First-principles data

When ZrRbCsCl₆ (space group F4̄3m, cubic) is calculated with PET-OMat-S (machine-learned potential), the Hill shear modulus is 3.41 GPa, the VRH-averaged elastic modulus E is 9.31 GPa, the highest Γ-point phonon frequency of the simulation cell is 310.4 cm⁻¹, the mixing energy relative to Rb₂ZrCl₆ and Cs₂ZrCl₆ in the Fm3̄m structure is 1.734 meV/atom, the νH is 0.363 and the longitudinal sound speed in the polycrystalline material is 2.338 km s⁻¹.
We ran MACE-MPA-0 (machine-learned potential) on SbPbAsO₆ (112̄0) (space group P312, trigonal) (10.4 Å film) and found that its E_surf is 0.70 J/m².
When AlGa5P3As3 (space group Cm) is calculated with PET-MAD-S 1.6 (machine-learned potential), the longitudinal sound speed in the polycrystalline material is 5.406 km s⁻¹, the transverse sound velocity vt of the polycrystalline aggregate is 3.144 km s⁻¹ and the Debye temperature derived from elastic moduli is 373.3 K.
We ran PBE on an In atom occupying a Bi lattice site (In_Bi) in a sheet of BiSbTe₃ (1 in 4) and found that its substitution energy is 0.06 eV.
We ran MACE-MPA-0 (machine-learned potential) on Ta₇HfC₅ (space group R3m, rhombohedral) and found that its mean atomic volume is 13.2 Å³/atom.
We ran LDA on a neutral O vacancy defect (Vac_O) (site 3 of 4) in InScSi₂O₇ (space group C2, monoclinic) (33-atom cell, from the pure elements) (remark: doubtful: it includes the strain energy of another functional's geometry) and found that its E_f is 5.94 eV.
When ilmenite SnMgO₃ (0001) (4.7 Å film) is calculated with PBE+D3(BJ) (remark: doubtful: it includes the strain energy of another functional's geometry), the E_surf is 1.18 J/m².
We ran r²SCAN+D3(BJ) on a neutral Cd vacancy (site 1 of 6) in Cd3SSe2 (space group Cm) (36-atom cell, from the pure elements) (remark: doubtful: it includes the strain energy of another functional's geometry) and found that its E_f is 4.09 eV.
When ordered Ga₀.₂Al₀.₈P (100) (space group I4̄, tetragonal) (13.0 Å film) is calculated with HSE06@PBE, the calculated energy band gap is 1.45 eV.
When Ge₄Si₃C (010) (space group Cm, monoclinic) (3.8 Å film) is calculated with PBEsol, the EA is 4.47 eV.
When RuMo (112̄0) (space group P6̄m2, hexagonal) (5.5 Å film) is calculated with r²SCAN, the density of electronic states g(E) within roughly 0.2 eV on either side of the Fermi level is 1.098 states/eV per atom.
We ran LDA on NiCu₇ (space group Fm3̄m, cubic) and found that its density of electronic states g(E) within roughly 0.4 eV on either side of the Fermi level is 0.356 states/eV per atom.
We ran LDA on TiNbAl6 (space group Cmmm) and found that its E_form is -0.43 eV atom⁻¹.
We ran HSE06 on a nanosheet of BiSbSeTe₂ (space group R3m, rhombohedral) (1 layer) (remark: doubtful) and found that its EA is 4.63 eV.
When V substituting for Ta in Ta (space group Im-3m) (1 in 32) is calculated with PBE (remark: doubtful), the substitution energy is 0.21 eV.
We ran PBE on Sn₂AuIrZr₂ (space group R3m, rhombohedral) (remark: doubtful: it includes the strain energy of another functional's geometry) and found that its E_form is -0.72 eV atom⁻¹.